Relaxed structures from a DFT study of Mg at the coincidence interface of Mo(110) with β-Si3N4(0001)

They can include metastable forms and reference structures, such as a clean host or a free molecule. Learned potentials proposed many of the starting structures, and made any amorphous part.

A slab (MgMo90N64Si48), relaxed in r2SCAN with the first 43 atoms held:
203
Lattice="0 7.7175 0 -13.6428 0 0 0 0 36.51" pbc="T T F"
N -2.222 1.028 15.489
N -11.529 1.501 15.456
N -6.637 1.457 15.515
Si -1.19 2.458 15.539
N -9.056 4.964 15.523
N -4.761 5.199 15.489
N -13.46 5.405 15.544
Si -8.401 1.648 15.637
Si -4.013 3.615 15.604
N -2.261 3.849 15.639
Si -1.586 5.47 15.646
Si -10.848 7.625 15.613
Si -7.99 6.339 15.655
N -9.079 0.025 15.752
Si -12.052 2.371 16.849
Si -2.784 0.249 16.934
Si -5.623 1.343 16.92
N -0.108 2.521 16.851
Si -5.175 6.053 16.932
N -4.514 7.683 16.855
N -8.998 2.539 17.006
N -4.45 2.666 16.996
N -11.335 4.028 17.02
Si -9.538 4.213 17.011
Si -12.49 5.491 16.966
N -6.906 6.341 17.044
N -11.491 6.929 17.059
N -2.11 6.243 17.164
Mo -10.009 7.399 18.808
Mo -0.08 2.378 18.908
Mo -10.734 2.497 18.911
Mo -8.019 2.453 18.875
Mo -2.741 2.455 18.899
Mo -0.84 5.131 18.929
Mo -3.559 5.167 18.913
Mo -12.633 7.645 18.93
Mo -7.268 7.608 18.887
Mo -5.392 2.706 18.978
Mo -6.336 5.132 18.998
Mo -1.684 7.586 19.049
Mo -4.545 7.692 19.109
Mo -11.815 4.852 19.179
Mo -9.018 5.067 19.243
Mg -0.291 1.131 6.477
Si -0.708 3.614 6.639
N -2.326 4.374 6.616
N -9.146 0.064 6.733
N -1.866 7.662 6.782
N -11.829 1.273 6.907
N -6.644 1.471 6.889
N -9.174 4.972 6.918
N -4.976 5.318 6.864
Si -3.932 4.115 7.099
N -0.026 5.249 7.074
Si -1.627 5.98 7.121
Si -10.824 0.023 7.196
Si -8.218 1.502 7.151
Si -8.297 6.291 7.172
N -4.576 0.07 8.228
Si -5.575 1.506 8.203
N -4.404 2.875 8.247
N -11.418 3.872 8.238
Si -5.332 6.171 8.243
Si -2.808 0.07 8.285
Si -12.15 2.28 8.296
N -0.25 2.557 8.278
Si -9.659 4.094 8.271
Si -12.499 5.26 8.348
N -8.97 2.444 8.354
N -7.114 6.411 8.383
N -11.364 6.658 8.392
N -2.319 6.185 8.672
N -2.26 1.002 9.702
N -6.583 1.539 9.739
Si -1.245 2.428 9.713
N -9.123 0.032 9.776
N -11.655 1.417 9.763
Si -8.349 1.65 9.826
Si -4.048 3.699 9.778
N -2.286 3.819 9.82
N -9.126 4.885 9.788
N -13.432 5.335 9.846
N -4.891 5.263 9.754
Si -8.08 6.308 9.85
Si -1.578 5.405 9.935
Si -10.888 7.554 9.861
N -4.567 0.01 11.183
Si -2.797 0.187 11.177
Si -5.604 1.439 11.186
Si -12.137 2.281 11.2
N -0.249 2.418 11.187
N -4.544 2.84 11.214
N -11.397 3.883 11.224
Si -9.637 4.071 11.237
Si -5.299 6.12 11.199
N -8.87 2.479 11.254
Si -12.442 5.3 11.268
N -7.074 6.315 11.261
N -2.052 6.311 11.335
N -11.372 6.712 11.285
N -2.288 1.031 12.629
N -11.609 1.445 12.636
N -6.601 1.465 12.643
Si -1.234 2.444 12.635
N -4.817 5.255 12.644
N -9.092 0.032 12.728
Si -8.36 1.638 12.706
Si -4.034 3.67 12.671
N -2.274 3.864 12.703
N -9.107 4.912 12.675
N -13.426 5.34 12.712
Si -8.048 6.325 12.722
Si -10.849 7.575 12.717
Si -1.56 5.471 12.756
N -4.565 0.001 14.105
Si -2.804 0.195 14.073
Si -5.609 1.427 14.083
Si -12.106 2.323 14.052
N -0.224 2.448 14.062
N -8.861 2.483 14.146
N -4.527 2.812 14.113
N -11.379 3.93 14.143
Si -9.605 4.087 14.128
Si -12.423 5.348 14.133
Si -5.282 6.102 14.09
N -7.043 6.315 14.152
N -2.077 6.31 14.184
N -11.358 6.754 14.168
Mo -11.741 1.158 21.085
Mo -9.004 1.202 21.11
Mo -1.758 3.776 21.105
Mo -13.568 6.318 21.148
Mo -6.294 1.241 21.184
Mo -3.562 1.245 21.162
Mo -0.847 1.193 21.208
Mo -12.668 3.71 21.194
Mo -7.189 3.77 21.232
Mo -4.474 3.813 21.184
Mo -10.84 6.347 21.191
Mo -2.661 6.339 21.179
Mo -8.093 6.414 21.231
Mo -5.403 6.361 21.187
Mo -9.902 3.726 21.252
Mo -13.572 2.465 23.394
Mo -10.839 2.469 23.404
Mo -8.106 2.48 23.422
Mo -5.372 2.493 23.407
Mo -2.655 2.499 23.402
Mo -11.758 5.055 23.41
Mo -9.028 5.064 23.431
Mo -6.298 5.059 23.419
Mo -3.564 5.067 23.401
Mo -0.835 5.051 23.394
Mo -12.654 7.619 23.407
Mo -9.943 7.637 23.399
Mo -7.204 7.643 23.4
Mo -4.472 7.64 23.413
Mo -1.747 7.632 23.392
Mo -11.753 1.196 25.629
Mo -9.022 1.2 25.642
Mo -6.293 1.206 25.641
Mo -3.561 1.204 25.629
Mo -0.835 1.201 25.624
Mo -12.66 3.77 25.632
Mo -9.934 3.77 25.634
Mo -7.201 3.775 25.643
Mo -4.472 3.778 25.641
Mo -1.744 3.772 25.627
Mo -13.573 6.344 25.63
Mo -10.842 6.346 25.643
Mo -2.652 6.346 25.633
Mo -8.115 6.35 25.645
Mo -5.382 6.354 25.639
Mo -13.57 2.486 27.871
Mo -10.843 2.489 27.879
Mo -8.115 2.488 27.879
Mo -5.38 2.486 27.878
Mo -2.652 2.486 27.873
Mo -11.753 5.058 27.874
Mo -9.022 5.063 27.883
Mo -6.293 5.06 27.88
Mo -3.563 5.059 27.875
Mo -0.835 5.059 27.875
Mo -12.662 7.633 27.875
Mo -9.936 7.632 27.878
Mo -7.203 7.635 27.881
Mo -4.474 7.631 27.877
Mo -1.747 7.631 27.874
Mo -11.755 1.202 30.003
Mo -9.025 1.203 30.006
Mo -6.293 1.2 30.003
Mo -3.561 1.202 30.005
Mo -0.836 1.203 30.003
Mo -12.66 3.775 30.005
Mo -9.936 3.773 30.005
Mo -7.201 3.775 30.004
Mo -4.469 3.775 30.003
Mo -1.741 3.775 29.999
Mo -13.571 6.346 30.002
Mo -10.843 6.349 30.007
Mo -8.116 6.345 30.005
Mo -5.383 6.347 30.004
Mo -2.654 6.348 30.001
